compound, space group, case, functional, remark, result
SrTiO3 glass, -, "reaction Ti-O + H2O → Ti-OH + H-O of one molecule with one Ti-O bond, for one 1.83 Å bond taken as typical, with O (coordinated to 2 Ti and 2 Sr, at 90°, 94° and 129° to the bond) displaced from the attacked Ti (5-fold coordinated by O)", transition-state theory on r²SCAN+rVV10, not checked against measurements; a learned potential made the glass; other bonds change too; the search is unsure in glasses with a metal; the attacked bond doesn't fully break; no tunnelling or back reaction, reaction rate per bond at 400 °C in equilibrium with a gas reservoir at 1 bar (log10 of the value in s⁻¹) -1.2; reaction rate per bond at 900 °C in equilibrium with a gas reservoir at 1 bar (log10 of the value in s⁻¹) 1.2
gas-phase reaction HfCl4 + NH3 → HfCl3(NH2) + HCl, -, -, CCSD(T)//PBE0-D3(BJ), not checked against measurements, "heat of reaction at 298 K (ΔH, negative if exothermic) 74.0 kJ/mol"
neutral Mn atom interacting with a neutral Ge atom in vacuum, -, energetically lowest electronic state obtained, scalar-relativistic r²SCAN, -, energy gap between the two lowest electronic configurations found at 2.2 Å 0.67 eV
ZnSe, "F-43m, #216", "slip by 1/6[11-2] on the (111) plane, glide set, ε∥ = +2% (biaxial, in the slip plane, tension positive)", r2SCAN, -, magnitude of the slip displacement vector 2.360 Å
elementary step *Zn(C2H5)2 + *MoO2Br2 → *Zn(C2H5)2Br + *MoO2Br on the Mo(110) surface, -, -, rev-vdW-DF2, "this method missed its lab check; no saddle, and the path may rise further; a reactant or product has no intact minimum", energy of the highest point on the proposed path relative to the reactants adsorbed separately 0.81 eV
unpassivated silicon (100) in the p(2×2) tilted-dimer structure, -, "surface Si atom (bonded to 3 Si, and to O of the adsorbate; 0.4 Å below the adsorbate-free surface's top heavy atom) beside reacted Si(OEt)4 (split into C6H15O3Si (on Si) and C2H5O (on Si)), adsorbed at a surface density of 0.85 × 10¹⁴ per cm²", PBEsol ΔSCF on r²SCAN+rVV10 geometries, "its lab check passed, but had no case like this; other products may be lower", Si 2p3/2 core-electron binding energy (CEBE) from the adsorbate-free substrate's vacuum level on a scale anchored to one measured line 105.56 eV; Si 2p3/2 core-level shift with respect to the substrate line 1.22 eV
"Ca:HfO2 in the antipolar Pbca phase, 3.12 cation% Ca, with compensating V_O on 1.56% of O sites", -, "on a (001) polar-phase template at +2% epitaxial strain, in its own energetically favored orientation, one Hf31CaO63 quasirandom configuration", r²SCAN+rVV10, not checked against measurements, film energy relative to the polar orthorhombic phase (Pca2_1) film -30.3 meV per formula unit
bare TiN(100), -, "reaction [C4H10O3P]* + Mo(PhEt)2 → [C4H10O3P]Mo(PhEt)* + PhEt (Mo(PhEt)2 = bis(ethylbenzene)molybdenum) at a full inhibitor layer of butylphosphonic acid (bound by BuPO3H2 → PC4H10O3* + ½ H2; 5.6 per nm²), less one molecule per cell,, 1.78 nm² cell, gas at 10 Pa", transition-state theory on rev-vdW-DF2//r²SCAN+rVV10, "not checked against measurements; from a constrained structure, not a true saddle; its electronic state is in doubt; the final products' energy is unknown; with estimated vibrations", "log10(net TOF / s⁻¹) at 150 °C, without competing reactions -64.5; log10(net TOF / s⁻¹) at 250 °C, without competing reactions -52.5; log10(net TOF / s⁻¹) at 350 °C, without competing reactions -44.4"
"Ru (0001), bare", -, "inhibitor layer of benzoic acid (bound by PhCOOH → C7H5O2* + ½ H2), lateral cell area 1.57 nm², 0.6 molecules per square nanometre", r²SCAN+rVV10, -, van der Waals surface coverage 0.28; largest opening diameter 8.1 Å; average adsorbate height above the surface (to the top atom of each molecule) 2.6 Å
InGaZnO4, "P2/m, #10", "substitutional Li impurity at the Zn site paired with a substitutional N impurity at the O site, no cation disorder, lowest-energy defect geometry at each charge", r2SCAN, the pair may not be bound; not checked against measurements, "lowest principal elastic dipole moment at charge -2 and EF = Ev (positive sign: defect expands the lattice) -8.1 eV; intermediate principal value of the elastic dipole tensor (positive = expansive) for charge state -2, Fermi level at the VBM -0.5 eV; elastic dipole tensor, max. principal value (q = -2, EF at VBM, > 0 for expansion) 2.9 eV"
gaseous Hf(OH)3, -, name: trihydroxohafnium, ωB97X-D3(BJ), -, vibrational zero-point energy 0.999 eV; ω_min (harmonic) 50 cm-1; highest harmonic frequency 4038 cm-1
the reaction NH3* → NH2* + H* on Si-terminated PtSi(011) (axes b < a < c), -, -, harmonic transition-state theory on rev-vdW-DF2, this method missed its lab check on barriers, "log10 of the rate constant of the forward reaction in s⁻¹ at 200 °C 5.1; log10 of the rate constant of the forward reaction in s⁻¹ at 300 °C 6.3; log10 of the rate constant of the forward reaction in s⁻¹ at 400 °C 7.2; log10 of the reverse rate constant in s⁻¹ at 300 °C, per site at unit coverages -0.5; log10 of the reactive uptake coefficient per gas-surface collision at T = 300 °C -0.2"
amorphous TiO2 with 4.1 OH per nm², -, "reaction C4H10O3P* + H2 → BuPO3H2 + H* at a full inhibitor layer of butylphosphonic acid (bound by BuPO3H2 + OH* → PC4H10O3* + H2O; 3.4 per nm²), 1.46 nm² cell", HSE06-D3(BJ)//r²SCAN+rVV10, r2SCAN+rVV10 missed its lab check on layers' densities and losses; one patch of a glass that a learned potential made, "reaction energy with the products still adsorbed, referenced to the separated reactants 1.76 eV; reaction energy from the separated reactants to the separated products 3.33 eV; energy required to desorb the gaseous product 1.57 eV"
tetragonal polymorph of ZrO2 (P42/nmc) with 3.12% of its cation sites taken by Al and 3.12% by Ta, -, "cell and ions relaxed to zero stress, single Zr30AlTaO64 SQS cell", r²SCAN+rVV10, -, crystal density 6.155 g cm⁻³; effective frequency of the polar lattice vibrations 197 cm-1
"hole-induced peroxide defect (self-trapped holes, net charge +2) in amorphous In-Ga-Zn oxide of atomic ratio In:Ga:Zn = 1:4:1", -, averaged over sites at the valence band maximum, HSE06, "a learned potential made the glass; not checked against measurements, and a related check on crystals missed", (0/2+) defect level below the bottom of the conduction band 2.05 eV; (0/2+) defect level above the top of the valence band 0.89 eV
amorphous SiO2 of low density, -, "one H2 molecule, at one cell's bottleneck, in a ring of 10 Si and 10 O atoms, centred 2.84 Å from the nearest atom of the undisturbed glass, closest contact H to O 2.56 Å, at the transition state", r²SCAN+rVV10, "the glass is a bond-switching model; the top is approximate, as no saddle converged", harmonic vibrational frequency of the guest's highest mode with the glass atoms frozen 4390 cm-1; 2nd highest guest harmonic frequency in the frozen-host approximation 310 cm-1; rigid-host harmonic frequency ω of guest mode 3 (in descending order of frequency) 180 cm-1; 4th highest harmonic eigenfrequency of the guest with the glass immobilised 150 cm-1
ligand exchange [Cd(H2O)7]²⁺ + HPO4²⁻ ⇄ [Cd(HPO4)(H2O)5]⁰ + 2 H2O in aqueous medium, -, "ligand, in any protonation state: phosphate", PBE0-D3(BJ)/SMD//B3LYP-D4 with no outer waters, the same calculation in ωB97M-V/SMD missed its lab check; the method's mean absolute error on like measurements is 8.8 log units, common logarithm of the equilibrium binding constant at 25 °C 12.1
freestanding (100)-oriented tetragonal HfO2 (P42/nmc) thin film with a thickness of 8 cation layers, -, "indexed with a = 3.6 Å, b = 3.6 Å, c = 5.2 Å, 1 × (O → NH) per 37 Å² on each surface", r²SCAN on r²SCAN+rVV10 geometries, "not checked against measurements; the film left that phase as it relaxed, and what it became depends on the search; sensitive to the arrangement of H", magnitude of the vacuum potential step across the slab 0.00 eV
native copper oxide modeled as Cu2O(100) with 5.6 bridging OH nm⁻², -, "WCl5 adsorbed, 1.43 nm² periodic slab model", r²SCAN+rVV10, "a lower, reacted state exists; an electron probably moves on adsorption; includes a rearrangement of the surface", "adsorption-induced dipole moment per cell, positive if its positive end points away from the surface -0.93 e Å; zero-point vibrational energy correction to E_ads 0.01 eV; harmonic ΔS of adsorption at 250 °C and 1 bar -187 J/(mol K)"
ζ′-Au5Sn, -, after r2SCAN structural relaxation, HSE06 + Boltzmann transport with a constant mean free path, not checked against measurements, "transverse orbital magnetoresistance Δρ/ρ at Bλ = 100 T nm (averaged over three axes) 2.1 %; transverse orbital magnetoresistance Δρ/ρ at Bλ = 1000 T nm (averaged over three axes) 50 %; orbital contribution to the longitudinal magnetoresistance at Bλ = 100 T nm, averaged over x, y and z 1.1 %; orbital contribution to the longitudinal magnetoresistance at Bλ = 1000 T nm, averaged over x, y and z 31 %"
clean CoSi2(111) surface with Si–Co–Si trilayer termination, -, "C atom (bonded to 3 F and C; 2.7 Å above the adsorbate-free surface's top heavy atom) of intact adsorbed hexafluoroacetylacetone (enol), adsorbed at a surface density of 0.91 × 10¹⁴ per cm²", PBEsol ΔSCF on r²SCAN+rVV10 geometries, "its lab check passed, but had no case like this", C 1s XPS peak position on a Fermi-referenced binding-energy scale calibrated with one measured line 291.25 eV
the reaction Ni(CH3N(CH3)CH2C(CH3)O)(dmap)* → Ni(dmap)* + CH3N(CH3)CH2C(CH3)O* on Al/Ni-terminated NiAl(110), -, dmap: 1-dimethylamino-2-propoxide, r²SCAN+rVV10//rev-vdW-DF2, "the same calculation in rev-vdW-DF2 missed its lab check; close to its periodic image, so may depend on the cell's size; no saddle was found on the path", energy barrier of the proposed pathway from the adsorbed reactant 0.18 eV
o-phase Hf0.5Zr0.5O2 MIM stack with TiN(111) as both electrodes, -, model's 2 Zr atoms bonded to five O and three Ti in the orthorhombic Hf0.5Zr0.5O2 in a stack, PBEsol on r²SCAN geometries, atoms' shifts narrowly missed their lab check; one small model of the interface; the stack's own moments are left out; the shift's zero is unsure by a few tenths of an eV, mean initial-state Zr 3d binding-energy shift (relative to the mean line 3 to 5.5 Å from the metal in the orthorhombic Hf0.5Zr0.5O2) -0.56 eV; lowest initial-state Zr 3d binding-energy shift (relative to the mean line 3 to 5.5 Å from the metal in the orthorhombic Hf0.5Zr0.5O2) -0.59 eV; highest initial-state Zr 3d binding-energy shift (relative to the mean line 3 to 5.5 Å from the metal in the orthorhombic Hf0.5Zr0.5O2) -0.54 eV
gaseous Ge2H6, -, name: digermane, binary-encounter-Bethe (BEB) theory on Hartree-Fock orbitals with an ωB97M-V threshold, not checked against measurements, total electron-impact ionization cross section at 12 eV 0.333 Å²; total electron-impact ionization cross section at 15 eV 1.77 Å²; total electron-impact ionization cross section at 20 eV 4.27 Å²; total electron-impact ionization cross section at 30 eV 7.44 Å²; total electron-impact ionization cross section at 50 eV 9.25 Å²; total electron-impact ionization cross section at 70 eV 9.20 Å²